Computed values

## β-Ga2O3 [C2/m], interstitial C, charge +3, spin 1/2, about Cs symmetry, nucleus: Ga with 4 O at 1.79 to 1.97 Å, 2.4 Å from the atom with the most spin, mean of 2 alike
PBEsol on HSE06 geometries results
remark: this charge is never the stable one
nuclear quadrupole coupling constant (NQCC) of gallium-69: 41.8 MHz
integrated spin magnetization in the atom's Voronoi volume: 0.013 electrons

## clean (110) facet of W, reaction MoCl5 → MoCl4* + Cl* at a full inhibitor layer of trichloro(propyl)silane (bound by Si(nPr)Cl3 → SiC3H7* + 3 Cl*; 1.3 per nm²), supercell area of 1.48 nm²
optB88-vdW//r²SCAN+rVV10 results
remark: not checked against measurements; from a constrained structure, not a true saddle; the inhibitors move aside, over an unknown barrier
ΔETS (vs. separated reactants): -5.00 eV
TS energy on the inhibited surface relative to that on the uninhibited surface, each at its best site: 0.99 eV